DFT results

Q: What does r²SCAN+rVV10 with HSE06 band edges give for Re (10-10) [P63/mmc]/CaWO4 (001) [I41/a] (remark: this method failed a lab check: a barrier's change between two metals on one substrate)?
A: The electron barrier is 1.34 eV and the hole barrier is 4.24 eV.

Q: What does r²SCAN+rVV10 with HSE06 band edges give for Cmcm ZrSi2(021) on Pnma YCuS2(100) (remark: this method failed a lab check: a barrier's change between two metals on one substrate)?
A: The electron barrier is 0.649 eV and the hole barrier is 2.00 eV.

Task: estimate the r²SCAN+rVV10 with HSE06 band edges result for Tl (0001) on CaCO3 (10−14) (calcite type).
Answer: electron barrier 3.14 eV

Q: What does r²SCAN+rVV10 with HSE06 band edges give for RuAl (100) [Pm-3m]/MgMoN2 (0001) [P63/mmc], coincidence cell 3 (remark: this method failed a lab check: a barrier's change between two metals on one substrate)?
A: The electron barrier is 1.53 eV and the hole barrier is -0.250 eV.

Q: What does r²SCAN with HSE06 band edges give for a Ti/Ga2AsP (001) Schottky contact (remark: this method failed a lab check: a barrier's change between two contacts on one III–V crystal; this method failed a lab check: a barrier's change between two nitrides or other such compounds on Si or Ge)?
A: The electron barrier is 0.805 eV and the hole barrier is 1.00 eV.

Task: estimate the r²SCAN+rVV10 with HSE06 band edges result for Ag (110) [Fm-3m]/MgSiN2 (010) [Pna21] (remark: this method failed a lab check: a barrier's change between two metals on one substrate).
Answer: electron barrier 2.86 eV and hole barrier 2.72 eV

Q: What does r²SCAN+rVV10 with HSE06 band edges give for Co (0001) on Hf-terminated SrHfO3 (101) (orthorhombic perovskite type)?
A: The electron barrier is 2.81 eV.

Task: estimate the r²SCAN+rVV10 with HSE06 band edges result for LaRh2 (110) [Fd-3m]/Ba2ZnBi2 (011) [Ibam] (remark: this method failed a lab check: a barrier's change between two metals on one substrate).
Answer: electron barrier 0.432 eV and hole barrier -0.400 eV

Q: What does r²SCAN+rVV10 with HSE06 band edges give for Ta2Te3 (20-1) [C2/m]/BiOF (001) [P4/nmm] (remark: this method failed a lab check: a barrier's change between two metals on one substrate)?
A: The electron barrier is 1.66 eV and the hole barrier is 2.54 eV.

Q: What does r²SCAN+rVV10 with HSE06 band edges give for the PdTe2–ML SnS interface (remark: this method failed a lab check: a barrier's change between two contacts, against spectra)?
A: The electron barrier is 1.29 eV and the hole barrier is 0.843 eV.

Q: What does r²SCAN+rVV10 with HSE06 band edges give for Bi2Ir2O7 (110) [Fd-3m]/AlInAs2 (100) [P-4m2] [zincblende (110)] (remark: this method failed a lab check: a barrier's change between two metals on one substrate)?
A: The electron barrier is 0.963 eV and the hole barrier is 0.435 eV.

Q: What does r²SCAN+rVV10 with HSE06 band edges give for Fm-3m Ni(100) on P42/nmc ZrO2(001) (remark: this method failed a lab check: a barrier's change between two metals on one substrate)?
A: The electron barrier is 1.26 eV and the hole barrier is 4.43 eV.
In experiments on Ni on ZrO2, the Schottky barrier for electrons is 3.2 eV (ALD film on (100) Si, internal photoemission) and the Schottky barrier for holes is 3.76 eV (single crystal, (001) face, yttria-stabilised substrate, 0.5 monolayer Al at interface, XPS).

Q: What does r²SCAN+rVV10 with HSE06 band edges give for Fm-3m Ag(100) on Pm-3m Ca3PN(100), fit 2 (remark: this method failed a lab check: a barrier's change between two metals on one substrate)?
A: The electron barrier is 1.34 eV and the hole barrier is 0.281 eV.

Task: estimate the r²SCAN+rVV10 with HSE06 band edges result for Ti3B4 (001) [Immm]/Li2Te (110) [Fm-3m], coincidence cell 2 (remark: this method failed a lab check: a barrier's change between two metals on one substrate).
Answer: electron barrier 0.585 eV and hole barrier 2.33 eV

Q: What does r²SCAN with HSE06 band edges give for a VSi2/AlGaSb2 (001) Schottky contact (remark: this method failed a lab check: a barrier's change between two contacts on one III–V crystal; this method failed a lab check: a barrier's change between two nitrides or other such compounds on Si or Ge)?
A: The electron barrier is 0.659 eV and the hole barrier is 0.189 eV.

Q: What does r²SCAN+rVV10 with HSE06 band edges give for Ag (111) [Fm-3m]/CsAgO (110) [I4/m], coincidence cell 2 (remark: this method failed a lab check: a barrier's change between two metals on one substrate)?
A: The electron barrier is 0.915 eV and the hole barrier is 1.82 eV.

Q: What does r²SCAN+rVV10 with HSE06 band edges give for Ta(110) on ZrO2(001) (baddeleyite structure)?
A: The electron barrier is 1.02 eV.

Task: estimate the r²SCAN+rVV10 with HSE06 band edges result for the graphite–ML GaTe interface (remark: this method failed a lab check: a barrier's change between two contacts, against spectra).
Answer: electron barrier 1.06 eV and hole barrier 1.06 eV

Q: What does r²SCAN+rVV10 with HSE06 band edges give for NbP (101) [I41md]/InGaAs2 (100) [P-4m2] [zincblende (110)] (remark: this method failed a lab check: a barrier's change between two metals on one substrate)?
A: The electron barrier is 0.0608 eV and the hole barrier is 0.498 eV.

Q: What does r²SCAN+rVV10 with HSE06 band edges give for Cmcm ScGe(111) on Pnma GdScO3(100), fit 2 (remark: this method failed a lab check: a barrier's change between two metals on one substrate; 4f levels left out)?
A: The electron barrier is 2.14 eV and the hole barrier is 4.14 eV.

Q: What does r²SCAN+rVV10 with HSE06 band edges give for HoMg (100) [Pm-3m]/RuSe2 (100) [Pa-3] (remark: this method failed a lab check: a barrier's change between two metals on one substrate; 4f levels left out)?
A: The electron barrier is -0.0547 eV and the hole barrier is 1.28 eV.

Q: What does r²SCAN+rVV10 with HSE06 band edges give for Sb2Te (0001) [P-3m1]/SmSF (001) [P4/nmm] (remark: this method failed a lab check: a barrier's change between two metals on one substrate; 4f levels left out)?
A: The electron barrier is 0.0823 eV and the hole barrier is 1.96 eV.

Task: estimate the r²SCAN+rVV10 with HSE06 band edges result for SrHg (100) [Pm-3m]/Cu2ZnSnS4 (100) [I-4] (remark: this method failed a lab check: a barrier's change between two metals on one substrate).
Answer: electron barrier -0.00423 eV and hole barrier 1.33 eV

Task: estimate the r²SCAN+rVV10 with HSE06 band edges result for Ti (0001) [P63/mmc]/BaZrN2 (001) [P4/nmm], coincidence cell 2 (remark: this method failed a lab check: a barrier's change between two metals on one substrate).
Answer: electron barrier -0.0753 eV and hole barrier 2.06 eV